{"formula": "CrRu₂", "sg": "Pnma, #62", "case": "(010) surface plane, 4.0 Å thick", "xc": "vdW-DF2", "electronic density of states near the Fermi level (within about 0.2 eV) [states/eV per atom]": 1.251, "spin polarization P close to the Fermi level [%]": 19.97, "largest on-site spin moment [μB]": 2.031}
{"formula": "BaMnP₂Rh", "sg": "I4̄m2, #119", "case": "(100) surface plane, 7.8 Å thick", "xc": "PBEsol", "electronic density of states near the Fermi level (within about 0.2 eV) [states/eV per atom]": 0.583, "spin polarization P close to the Fermi level [%]": -39.14, "largest on-site spin moment [μB]": 2.748}